Calculated properties

r²SCAN+rVV10 with HSE06 band edges predicts that Ti2O(01-11) on top of trigonal SiO2(01-11) (remark: this method failed a lab check: a barrier's change between two metals on one substrate) has an n-type Schottky barrier height of 2.63 eV and a p-type Schottky barrier height of 5.23 eV.